Simulation summary

Task: estimate the rev-vdW-DF2 result for substitutional Ti on the Mo site in freestanding 2H-MoS$_2$ monolayer (remark: not checked against measurements).
Answer: neutral defect formation energy referenced to hcp Ti and bcc Mo -0.04 eV

Task: estimate the HSE06 result for Ta on W's site beside a vacancy of S in free-standing monolayer 2H-WS2 (remark: a lower bound, as the guest's own compounds aren't counted; not checked against measurements).
Answer: formation energy of the neutral defect under W-rich conditions, with μ_Ta referenced to bcc Ta 1.09 eV and formation energy of the neutral defect under S-rich conditions, with μ_Ta referenced to bcc Ta -0.28 eV

Task: estimate the r²SCAN+rVV10 result for O on Se's site in free-standing monolayer WSe2 (2H) under 4% biaxial tension (remark: a lower bound, as the guest's own compounds aren't counted; not checked against measurements).
Answer: E$_{form}$ of the neutral defect, W-rich, O reference: O$_2$ gas -1.85 eV and E$_{form}$ of the neutral defect, Se-rich, O reference: O$_2$ gas -1.11 eV

Task: estimate the HSE06 result for substitutional F on the Se site in freestanding 2H-MoSe$_2$ monolayer (remark: a lower bound, as the guest's own compounds aren't counted; not checked against measurements).
Answer: E$_{form}$ of the neutral defect, Mo-rich, F reference: F$_2$ gas -1.67 eV and E$_{form}$ of the neutral defect, Se-rich, F reference: F$_2$ gas -0.51 eV

Q: What does r²SCAN+rVV10 give for an Ni atom at an interstitial site inside a suspended 2H-MoTe$_2$ monolayer (remark: not checked against measurements)?
A: The E$_{form}$ (neutral, fcc Ni reference) is 0.88 eV.